Calculations on Ba<sub>2</sub>Pd<sub>6</sub>AlP (R-3m) with r2SCAN meta-GGA yield an ε″ (interband, 3 eV) of 11 and an ε″ (interband, 5 eV) of 4.9.

With r2SCAN meta-GGA, we obtain for Ta<sub>4</sub>WCr (P4/mmm) a Fermi-level DOS including spin-orbit effects of 0.87 per eV per atom and a cohesive energy E<sub>c</sub> including the spin-orbit interaction of 6.86 eV atom⁻¹.

With r2SCAN meta-GGA, we obtain for Pd<sub>2</sub>Te (Pnma) a Fermi-level DOS including spin-orbit effects of 0.49 per eV per atom.

With r2SCAN+rVV10, we obtain for Tl<sub>3</sub>MnPu<sub>2</sub>Te<sub>6</sub> (C2/m) a magnetic moment on the manganese atom of 4.36 μ_B and a magnetic moment on the plutonium atom of 4.91 μ_B.

With r2SCAN meta-GGA, we obtain for MoPd<sub>6</sub>Pt<sub>2</sub> (C2/m) an elastic constant C<sub>11</sub> of 282 GPa, an elastic constant C<sub>12</sub> of 180 GPa, an elastic constant C<sub>13</sub> of 178 GPa, an elastic constant C<sub>22</sub> of 298 GPa, an elastic constant C<sub>23</sub> of 191 GPa and an elastic constant C<sub>33</sub> of 288 GPa.

Calculations on Ca<sub>2</sub>IrCuN (P4/mmm) with r2SCAN meta-GGA yield an iridium 5d occupation number per atom of 7.8, an occupied Ir 5d band center relative to the Fermi level of -3.05 eV, a copper 3d occupation number per atom of 9.9, an occupied Cu 3d band center relative to the Fermi level of -2.46 eV, a nitrogen 2p occupation number per atom of 4.4 and an occupied N 2p band center relative to the Fermi level of -5.34 eV.

Calculations on Y<sub>4</sub>CNS<sub>2</sub> (P-3m1) with r2SCAN meta-GGA yield an atomic volume of 18.5 Å³ per atom.

Calculations on Ag<sub>6</sub>TeSe<sub>2</sub> (C2/c) with r2SCAN meta-GGA yield a selenium 4p occupation number per atom of 4.9 and an occupied Se 4p band center relative to the Fermi level of -3.24 eV.

With r2SCAN+U shifted to the HSE06 gap, we obtain for Na<sub>2</sub>TiV<sub>2</sub>O<sub>6</sub> (C2/m) a calculated absorption threshold measured from the band-gap energy of 0.28 eV, an absorption threshold for vertical transitions at α = 10 μm⁻¹ of 2.90 eV, a 589 nm absorption coefficient due to k-conserving transitions of 0.00 per μm and an ideal solar cell efficiency for a 0.5 μm thick absorber with direct absorption only of 8.9 %.

Calculations on C<sub>4</sub>H<sub>16</sub>Cl<sub>6</sub>N<sub>2</sub>Sn (Pnnm) with r2SCAN + SOC yield a spin-orbit-induced spin splitting in the valence band of 0.00 meV, a linear spin-splitting coefficient for holes of 0.00 eV Å, a conduction band spin-splitting energy of 0.00 meV and a conduction-band spin-splitting constant α of 0.00 eV Å.

Calculations on Ag<sub>2</sub>SeCl (P2<sub>1</sub>/c) with r2SCAN shifted to the HSE06 gap yield a static refractive index n(0) of 2.59, an optical dielectric constant of 6.72, an index of refraction at 589 nm of 2.99, a Δn (long-wavelength limit) of 0.302, a birefringence Δn at 589 nm of 0.892 and an absorption threshold for vertical transitions at α = 1 μm⁻¹ of 1.61 eV.

Calculations on BaCoP (P4/nmm) with r2SCAN+rVV10 yield a magnetic moment per atom of 0.00 μB/atom.